| compound | theory | remark | segregation energy from its most stable site in bulk Ru (negative if bound) [eV] |
|---|---|---|---|
| diffusion of In along the (11$\bar{2}$1)[1$\bar{1}$00] symmetric tilt GB in hcp Ru | r²SCAN | this method missed its lab check | -0.54 |